Computed values

Formula	Case	Theory	Remark	¹¹⁵In C_Q [MHz]
underdense amorphous InGaZnO4 of density 4.75 g/cm³	In atom (bonded to 5 O; to 4 O without the defect; 3.82 Å from the defect) at interstitial H (charge -1; as H on metal; nearest metals Ga at 1.6 Å, Ga at 2.0 Å, Ga at 2.8 Å, Zn at 3.3 Å and In at 3.4 Å)	LAK on r²SCAN geometries	such values missed their lab check, which had only other elements; a learned potential made the glass; usually not the lowest form at this charge	254